Computed values

| Compound | Symmetry | Functional | Result |
|---|---|---|---|
| Na$_{2}$RuO$_{4}$ | P2$_{1}$/c | r²SCAN | m*$_{h}$,b 32 m₀ |
| BaNb4O11 | P6322 | r2SCAN+SOC | valence-band spin splitting 0.00 meV; linear-in-k valence-band spin-splitting parameter 0.06 eV Å; spin splitting Δ$_{CB}$ 61 meV |